Calculated properties

crystal, symmetry, functional, "volume by a learned potential, on a structure that it relaxed and DFT didn't [Å³ per atom]", "formation energy by a learned potential, on a structure that it relaxed and DFT didn't [eV per atom]", "energy above rivals by a learned potential, on a structure that it relaxed and DFT didn't [meV per atom]"
Li2CrN2, P-3m1, "a learned potential, on a structure that the potential relaxed and DFT didn't", 8.21, -0.488, 158
Li3Ru4Ge3, R-3m, "a learned potential, on a structure that the potential relaxed and DFT didn't", 12.96, -0.221, 60